At the PET-OMat-S (machine-learned potential) level, In2B5P2Sb5 [Cm] (remark: without LO-TO splitting) shows a highest zone-center phonon of 645 cm-1.
According to PBE+D3(BJ), NbCoS4 [P-6m2] has a formation energy of -0.72 eV/atom.